Simulation summary

trigonal tellurium (P3121) by r2SCAN+rVV10+SOC => softest optical mode frequency at q = 0 (negative if unstable) 86.06 cm-1
InAlAsSb (Pmm2), +3.6% uniaxial strain along [001] by SCAN => computed energy band gap 0.3 eV
CFeO2Pb (P4/mmm) by DFT-PBE => magnetization M 0.3 μ_B/atom
PtTe2, sheet, +4% biaxial strain in its plane by DFT-PBEsol => computed energy band gap 0.6 eV